Relaxed structures from a DFT study of CCH2CHC adsorbed on Rh(211) precovered with 5.6 O per nm²

They can include metastable forms and reference structures, such as a clean host or a free molecule. Learned potentials proposed many of the starting structures, and made any amorphous part.

A slab (C4H3O6Rh72), relaxed in rev-vdW-DF2 with the first 36 atoms held:
85
Lattice="10.4379 0 0 -2.0876 10.227 0 0 0 25" pbc="T T F"
Rh 9.394 0.852 6
Rh 7.307 2.557 6
Rh 5.219 4.261 6
Rh 3.131 5.966 6
Rh 1.044 7.67 6
Rh -1.044 9.375 6
Rh 3.479 0 6.778
Rh 1.392 1.704 6.778
Rh -0.696 3.409 6.778
Rh 7.654 5.114 6.778
Rh 5.567 6.818 6.778
Rh 3.479 8.523 6.778
Rh 5.915 0.852 7.556
Rh 3.827 2.557 7.556
Rh 1.74 4.261 7.556
Rh -0.348 5.966 7.556
Rh 8.002 7.67 7.556
Rh 5.915 9.375 7.556
Rh 0 0 8.334
Rh 8.35 1.704 8.334
Rh 6.263 3.409 8.334
Rh 4.175 5.114 8.334
Rh 2.088 6.818 8.334
Rh 0 8.523 8.334
Rh 2.436 0.852 9.112
Rh 0.348 2.557 9.112
Rh 8.698 4.261 9.112
Rh 6.611 5.966 9.112
Rh 4.523 7.67 9.112
Rh 2.436 9.375 9.112
Rh 6.959 0 9.89
Rh 4.871 1.704 9.89
Rh 2.783 3.409 9.89
Rh 0.696 5.114 9.89
Rh -1.392 6.818 9.89
Rh 6.959 8.523 9.89
Rh 9.381 0.851 10.64
Rh 7.305 2.55 10.642
Rh 3.111 5.958 10.646
Rh -1.05 9.38 10.619
Rh 5.197 4.256 10.682
Rh 1.021 7.67 10.665
Rh 1.389 1.69 11.408
Rh 9.71 3.39 11.44
Rh 7.648 5.102 11.397
Rh 5.529 6.786 11.431
Rh 3.484 8.517 11.378
Rh 1.379 10.202 11.421
Rh 5.938 9.349 12.15
Rh 5.932 0.832 12.206
Rh 3.837 2.548 12.154
Rh 1.735 4.246 12.188
Rh -0.345 5.956 12.158
Rh 8.023 7.668 12.169
Rh 10.413 0.066 12.941
Rh 2.035 6.846 12.989
Rh -0.067 8.559 13.032
Rh 8.345 1.732 13.14
Rh 6.253 3.405 13.056
Rh 4.105 5.082 13.097
Rh 2.481 0.825 13.737
Rh 0.36 2.511 13.692
Rh 6.63 6.053 13.739
Rh 2.437 9.362 13.714
Rh 8.758 4.272 13.838
Rh 4.505 7.56 13.846
Rh 5.043 10.103 14.501
Rh 4.944 1.64 14.566
C 6.914 4.408 14.648
Rh 0.947 5.03 14.625
Rh -1.21 6.755 14.63
Rh 7.243 8.56 14.618
C 7.01 1.812 14.694
Rh 2.817 3.19 14.688
O 2.678 7.71 14.687
O -1.234 8.682 14.805
O 2.928 5.085 14.869
O 5.466 8.428 15.406
O 3.124 1.464 15.506
O -0.799 5.072 15.486
C 6.51 2.401 15.892
C 6.596 3.905 16.021
H 5.651 4.346 16.385
H 7.394 4.194 16.733
H 6.512 1.815 16.82

A slab (C4H3O6Rh72), relaxed in rev-vdW-DF2 with the first 36 atoms held:
85
Lattice="10.4379 0 0 -2.0876 10.227 0 0 0 25" pbc="T T F"
Rh 9.394 0.852 6
Rh 7.307 2.557 6
Rh 5.219 4.261 6
Rh 3.131 5.966 6
Rh 1.044 7.67 6
Rh -1.044 9.375 6
Rh 3.479 0 6.778
Rh 1.392 1.704 6.778
Rh -0.696 3.409 6.778
Rh 7.654 5.114 6.778
Rh 5.567 6.818 6.778
Rh 3.479 8.523 6.778
Rh 5.915 0.852 7.556
Rh 3.827 2.557 7.556
Rh 1.74 4.261 7.556
Rh -0.348 5.966 7.556
Rh 8.002 7.67 7.556
Rh 5.915 9.375 7.556
Rh 0 0 8.334
Rh 8.35 1.704 8.334
Rh 6.263 3.409 8.334
Rh 4.175 5.114 8.334
Rh 2.088 6.818 8.334
Rh 0 8.523 8.334
Rh 2.436 0.852 9.112
Rh 0.348 2.557 9.112
Rh 8.698 4.261 9.112
Rh 6.611 5.966 9.112
Rh 4.523 7.67 9.112
Rh 2.436 9.375 9.112
Rh 6.959 0 9.89
Rh 4.871 1.704 9.89
Rh 2.783 3.409 9.89
Rh 0.696 5.114 9.89
Rh -1.392 6.818 9.89
Rh 6.959 8.523 9.89
Rh 1.032 7.668 10.618
Rh -1.044 9.398 10.621
Rh 9.378 0.842 10.666
Rh 7.306 2.546 10.657
Rh 5.2 4.269 10.677
Rh 3.102 5.955 10.675
Rh 1.379 1.692 11.442
Rh 9.726 3.378 11.411
Rh 7.657 5.104 11.42
Rh 3.474 8.51 11.38
Rh 1.404 10.224 11.422
Rh 5.548 6.773 11.459
Rh 5.914 0.861 12.18
Rh 3.838 2.558 12.169
Rh 1.732 4.217 12.164
Rh -0.375 5.972 12.161
Rh 8.043 7.699 12.152
Rh 5.934 9.347 12.177
Rh -0.01 8.598 12.909
Rh -0.002 0.017 13.011
Rh 6.244 3.443 13.037
Rh 1.972 6.851 12.997
Rh 4.083 5.123 13.111
Rh 8.281 1.696 13.191
Rh 4.477 7.59 13.708
Rh 2.43 9.323 13.736
Rh 2.462 0.805 13.757
Rh 0.334 2.483 13.773
Rh 8.786 4.288 13.841
Rh 6.637 6.072 13.816
Rh 7.024 8.619 14.479
Rh 4.965 1.684 14.559
C 6.974 4.358 14.632
Rh 0.848 4.994 14.629
Rh -1.119 6.997 14.63
Rh 4.889 10.047 14.568
Rh 2.867 3.228 14.674
C 7.059 1.732 14.785
O 0.835 6.96 14.766
O 2.981 5.111 14.87
O 3.645 8.632 15.183
O -0.379 3.582 15.266
O 7.543 7.029 15.437
O 3.124 1.483 15.488
C 6.525 2.394 15.925
C 6.665 3.894 16.018
H 5.739 4.37 16.387
H 7.481 4.173 16.714
H 6.442 1.839 16.868

A slab (C4H3O6Rh72), relaxed in rev-vdW-DF2 with the first 36 atoms held:
85
Lattice="10.4379 0 0 -2.0876 10.227 0 0 0 25" pbc="T T F"
Rh 9.394 0.852 6
Rh 7.307 2.557 6
Rh 5.219 4.261 6
Rh 3.131 5.966 6
Rh 1.044 7.67 6
Rh -1.044 9.375 6
Rh 3.479 0 6.778
Rh 1.392 1.704 6.778
Rh -0.696 3.409 6.778
Rh 7.654 5.114 6.778
Rh 5.567 6.818 6.778
Rh 3.479 8.523 6.778
Rh 5.915 0.852 7.556
Rh 3.827 2.557 7.556
Rh 1.74 4.261 7.556
Rh -0.348 5.966 7.556
Rh 8.002 7.67 7.556
Rh 5.915 9.375 7.556
Rh 0 0 8.334
Rh 8.35 1.704 8.334
Rh 6.263 3.409 8.334
Rh 4.175 5.114 8.334
Rh 2.088 6.818 8.334
Rh 0 8.523 8.334
Rh 2.436 0.852 9.112
Rh 0.348 2.557 9.112
Rh 8.698 4.261 9.112
Rh 6.611 5.966 9.112
Rh 4.523 7.67 9.112
Rh 2.436 9.375 9.112
Rh 6.959 0 9.89
Rh 4.871 1.704 9.89
Rh 2.783 3.409 9.89
Rh 0.696 5.114 9.89
Rh -1.392 6.818 9.89
Rh 6.959 8.523 9.89
Rh 7.309 2.546 10.642
Rh 5.208 4.258 10.64
Rh -1.051 9.384 10.62
Rh 9.381 0.854 10.653
Rh 3.113 5.964 10.658
Rh 1.028 7.667 10.677
Rh 1.392 1.688 11.434
Rh 7.649 5.108 11.386
Rh 5.531 6.806 11.416
Rh 3.483 8.519 11.389
Rh 1.382 10.203 11.419
Rh 9.705 3.38 11.474
Rh 3.834 2.555 12.148
Rh 5.925 0.828 12.205
Rh 1.741 4.262 12.174
Rh -0.341 5.962 12.163
Rh 8.018 7.671 12.169
Rh 5.93 9.351 12.156
Rh 10.41 0.065 12.964
Rh 6.221 3.412 13.011
Rh 4.132 5.051 13.007
Rh -0.058 8.59 13.027
Rh 2.031 6.76 13.088
Rh 8.321 1.726 13.193
Rh 6.591 6.056 13.726
Rh 2.433 9.311 13.727
Rh 2.526 0.844 13.764
Rh 0.331 2.495 13.77
Rh 8.671 4.294 13.834
Rh 4.451 7.479 13.883
Rh 4.988 1.679 14.54
Rh 2.839 3.368 14.537
Rh 4.964 10.077 14.506
C 6.835 4.396 14.625
Rh 0.732 5.041 14.553
Rh -1.279 6.816 14.6
Rh 7.164 8.563 14.6
C 7.081 1.761 14.788
O 2.636 7.654 14.756
O -1.313 8.746 14.783
O 1.07 3.292 15.43
O 5.406 8.41 15.415
O 3.233 1.621 15.47
O -1.005 5.165 15.527
C 6.514 2.4 15.924
C 6.56 3.908 16.01
H 5.606 4.32 16.386
H 7.363 4.242 16.697
H 6.461 1.846 16.87

A slab (C4H3O6Rh72), relaxed in rev-vdW-DF2 with the first 36 atoms held:
85
Lattice="10.4379 0 0 -2.0876 10.227 0 0 0 25" pbc="T T F"
Rh 9.394 0.852 6
Rh 7.307 2.557 6
Rh 5.219 4.261 6
Rh 3.131 5.966 6
Rh 1.044 7.67 6
Rh -1.044 9.375 6
Rh 3.479 0 6.778
Rh 1.392 1.704 6.778
Rh -0.696 3.409 6.778
Rh 7.654 5.114 6.778
Rh 5.567 6.818 6.778
Rh 3.479 8.523 6.778
Rh 5.915 0.852 7.556
Rh 3.827 2.557 7.556
Rh 1.74 4.261 7.556
Rh -0.348 5.966 7.556
Rh 8.002 7.67 7.556
Rh 5.915 9.375 7.556
Rh 0 0 8.334
Rh 8.35 1.704 8.334
Rh 6.263 3.409 8.334
Rh 4.175 5.114 8.334
Rh 2.088 6.818 8.334
Rh 0 8.523 8.334
Rh 2.436 0.852 9.112
Rh 0.348 2.557 9.112
Rh 8.698 4.261 9.112
Rh 6.611 5.966 9.112
Rh 4.523 7.67 9.112
Rh 2.436 9.375 9.112
Rh 6.959 0 9.89
Rh 4.871 1.704 9.89
Rh 2.783 3.409 9.89
Rh 0.696 5.114 9.89
Rh -1.392 6.818 9.89
Rh 6.959 8.523 9.89
Rh 9.386 0.84 10.647
Rh 7.31 2.546 10.626
Rh 5.219 4.253 10.613
Rh -1.046 9.358 10.648
Rh 3.124 5.937 10.685
Rh 1.052 7.644 10.681
Rh 1.368 1.693 11.402
Rh 9.721 3.396 11.412
Rh 7.65 5.115 11.424
Rh 5.559 6.809 11.387
Rh 1.379 10.197 11.426
Rh 3.46 8.486 11.461
Rh 5.922 0.853 12.201
Rh 3.832 2.558 12.151
Rh 1.687 4.25 12.186
Rh -0.352 5.979 12.166
Rh 8 7.678 12.177
Rh 5.904 9.406 12.174
Rh 6.312 3.395 12.896
Rh 8.351 1.696 12.989
Rh 4.263 5.04 12.989
Rh 0.003 8.548 13.102
Rh -2.061 10.182 13.056
Rh 2.132 6.763 13.16
Rh 2.526 0.883 13.725
Rh 8.635 4.21 13.735
Rh 6.607 5.978 13.736
Rh 2.427 9.344 13.741
Rh 0.271 2.505 13.783
Rh 4.521 7.66 13.751
Rh 9.024 6.909 14.539
Rh 4.942 2.002 14.595
Rh 2.614 3.487 14.645
Rh 6.98 8.528 14.569
Rh 7.003 0.141 14.678
O 4.541 3.912 14.75
Rh 0.504 5.157 14.656
C -1.42 8.995 14.658
O 2.328 5.599 14.887
C 1.496 1.912 15.174
O 5.726 7.038 15.18
O 5.154 0.183 15.28
O 9.149 5.115 15.419
O 6.383 9.975 15.719
C 1.907 0.713 15.803
C -0.989 9.661 15.966
H 2.753 0.795 16.498
H -0.371 8.945 16.536
H -1.888 9.869 16.576

A slab (O6Rh72), relaxed in rev-vdW-DF2 with the first 36 atoms held:
78
Lattice="10.4379 0 0 -2.0876 10.227 0 0 0 25" pbc="T T F"
Rh 9.394 0.852 6
Rh 7.307 2.557 6
Rh 5.219 4.261 6
Rh 3.131 5.966 6
Rh 1.044 7.67 6
Rh -1.044 9.375 6
Rh 3.479 0 6.778
Rh 1.392 1.704 6.778
Rh -0.696 3.409 6.778
Rh 7.654 5.114 6.778
Rh 5.567 6.818 6.778
Rh 3.479 8.523 6.778
Rh 5.915 0.852 7.556
Rh 3.827 2.557 7.556
Rh 1.74 4.261 7.556
Rh -0.348 5.966 7.556
Rh 8.002 7.67 7.556
Rh 5.915 9.375 7.556
Rh 0 0 8.334
Rh 8.35 1.704 8.334
Rh 6.263 3.409 8.334
Rh 4.175 5.114 8.334
Rh 2.088 6.818 8.334
Rh 0 8.523 8.334
Rh 2.436 0.852 9.112
Rh 0.348 2.557 9.112
Rh 8.698 4.261 9.112
Rh 6.611 5.966 9.112
Rh 4.523 7.67 9.112
Rh 2.436 9.375 9.112
Rh 6.959 0 9.89
Rh 4.871 1.704 9.89
Rh 2.783 3.409 9.89
Rh 0.696 5.114 9.89
Rh -1.392 6.818 9.89
Rh 6.959 8.523 9.89
Rh 1.033 7.663 10.631
Rh -1.048 9.382 10.632
Rh 9.383 0.845 10.657
Rh 7.296 2.553 10.658
Rh 5.204 4.27 10.682
Rh 3.109 5.956 10.68
Rh 1.377 1.697 11.436
Rh 9.735 3.4 11.385
Rh 7.647 5.098 11.445
Rh 3.471 8.508 11.383
Rh 1.388 10.219 11.425
Rh 5.54 6.784 11.463
Rh 5.918 0.872 12.168
Rh 3.848 2.555 12.154
Rh 1.746 4.221 12.172
Rh -0.377 5.956 12.165
Rh 8.016 7.681 12.158
Rh 5.943 9.369 12.17
Rh -0.01 8.574 12.926
Rh 8.309 1.676 13.022
Rh 1.98 6.845 13.013
Rh -2.083 10.225 13.019
Rh 6.265 3.43 13.051
Rh 4.127 5.18 13.137
Rh 2.417 0.802 13.742
Rh 0.306 2.483 13.746
Rh 2.445 9.357 13.739
Rh 8.701 4.203 13.766
Rh 6.623 5.934 13.756
Rh 4.514 7.702 13.756
Rh 4.882 10.193 14.42
Rh 4.93 1.669 14.451
Rh 7 8.566 14.46
Rh 2.863 3.291 14.622
Rh 0.778 4.991 14.607
Rh -1.189 6.924 14.598
O 2.933 5.171 14.83
O 0.759 6.965 14.758
O -0.486 3.579 15.197
O 3.667 8.77 15.213
O 7.434 6.868 15.323
O 3.204 1.552 15.42
